Simulation summary

Compound & Symmetry & Functional & Result & expt. \\
\hline
Ba$_3$SrTa$_2$O$_9$ & P-3m1 & r2SCAN & density 7.16 g/cc; energy relative to competing phases -29 meV atom⁻¹; E$_{coh}$ 6.57 eV atom⁻¹ & - \\
MnFeIrO$_6$ & P-31c & r2SCAN & density 7.52 g/cc; energy relative to competing phases 120 meV atom⁻¹; E$_{coh}$ 4.90 eV atom⁻¹; total density of states (TDOS) at E$_F$ 0.21 per eV per atom & - \\
Cs$_2$LiAcCl$_6$ & Fm-3m & r2SCAN+rVV10 & density 3.79 g/cc; energy relative to competing phases 44 meV atom⁻¹; E$_{coh}$ 4.01 eV atom⁻¹ & - \\
CuGeO$_3$ & P4/m & r2SCAN & density 3.93 g/cc; energy relative to competing phases 51 meV atom⁻¹; E$_{coh}$ 4.60 eV atom⁻¹ & CuGeO3 (Pmma): density = 5.11 g/cm³ \\
KCaOs$_4$P$_4$ & Cmmm & r2SCAN+rVV10 & density 8.95 g/cc; energy relative to competing phases 62 meV atom⁻¹; E$_{coh}$ 5.70 eV atom⁻¹; total density of states (TDOS) at E$_F$ 0.35 per eV per atom & - \\
PtCu3 & Pm-3m & r2SCAN & density 12.81 g/cc; energy relative to competing phases -33 meV atom⁻¹; E$_{coh}$ 4.50 eV atom⁻¹; total density of states (TDOS) at E$_F$ 0.39 per eV per atom & - \\
NbBeB & P-6m2 & r2SCAN & density 6.20 g/cc; energy relative to competing phases -71 meV atom⁻¹; E$_{coh}$ 6.19 eV atom⁻¹; total density of states (TDOS) at E$_F$ 0.08 per eV per atom & - \\
Mn2RhBe3 & P63/mmc & r2SCAN & density 6.01 g/cc; E$_{coh}$ 4.23 eV atom⁻¹; total density of states (TDOS) at E$_F$ 0.353 per eV per atom & - \\
Pb$_2$FeTaO$_6$ & P4/mmm & r2SCAN+U & density 9.53 g/cc & - \\
La2IrO6 & P-3 & r2SCAN & density 8.33 g/cc; energy relative to competing phases 5 meV atom⁻¹; E$_{coh}$ 6.03 eV atom⁻¹ & - \\
BaTi$_6$S$_8$ & R-3 & PBE & density 3.66 g/cc; energy relative to competing phases 124 meV atom⁻¹; E$_{coh}$ 5.32 eV atom⁻¹; total density of states (TDOS) at E$_F$ 0.78 per eV per atom & - \\
TmOBr & P4/nmm & r2SCAN & density 7.19 g/cc; energy relative to competing phases -75 meV atom⁻¹ & - \\
LiNiRuO$_4$ & Imma & r2SCAN+U & density 5.15 g/cc; energy relative to competing phases 10 meV atom⁻¹; total density of states (TDOS) at E$_F$ 0.08 per eV per atom & - \\
K$_4$Pt$_5$In$_3$ & Amm2 & r2SCAN & density 9.03 g/cc; energy relative to competing phases 68 meV atom⁻¹; E$_{coh}$ 3.57 eV atom⁻¹; total density of states (TDOS) at E$_F$ 0.43 per eV per atom & - \\
Cs$_2$Sr(O$_2$)$_2$ & Fddd & r2SCAN & density 4.34 g/cc; E$_{coh}$ 3.64 eV atom⁻¹ & - \\
Au$_5$Sn & R32 & r2SCAN & density 16.60 g/cc; energy relative to competing phases 35 meV atom⁻¹; E$_{coh}$ 3.40 eV atom⁻¹; total density of states (TDOS) at E$_F$ 0.28 per eV per atom & density = 17.08 g/cm³ (ζ', hcp) \\
Li$_2$Pt$_2$S$_5$ & C2/m & r2SCAN+rVV10 & density 5.87 g/cc; energy relative to competing phases 87 meV atom⁻¹; E$_{coh}$ 4.14 eV atom⁻¹ & - \\
AuCu3-type USn$_3$ & - & PBE & density 9.88 g/cc; energy relative to competing phases -34 meV atom⁻¹; E$_{coh}$ 4.10 eV atom⁻¹; total density of states (TDOS) at E$_F$ 1.56 per eV per atom & density = 10 g/cm³ (X-ray diffraction) \\
CrVO$_3$(OH) & Pm & r2SCAN+U+rVV10 & density 4.52 g/cc; energy relative to competing phases 18 meV atom⁻¹ & - \\
EuAcO$_3$ & Pnma & r2SCAN & density 8.48 g/cc; energy relative to competing phases 21 meV atom⁻¹; E$_{coh}$ 6.19 eV atom⁻¹ & - \\
SnBrF & P4/nmm & r2SCAN+rVV10 & density 5.66 g/cc; energy relative to competing phases 37 meV atom⁻¹; E$_{coh}$ 3.56 eV atom⁻¹ & - \\
NaF2 & Immm & r2SCAN+rVV10 & density 2.49 g/cc; energy relative to competing phases 70 meV atom⁻¹; E$_{coh}$ 2.92 eV atom⁻¹ & - \\
NaLiV$_2$Cl$_6$ & R3 & r2SCAN+U & density 2.68 g/cc; energy relative to competing phases 22 meV atom⁻¹ & - \\
NaBaBi & P-62m & r2SCAN+rVV10 & density 5.61 g/cc; energy relative to competing phases -80 meV atom⁻¹; E$_{coh}$ 2.94 eV atom⁻¹ & - \\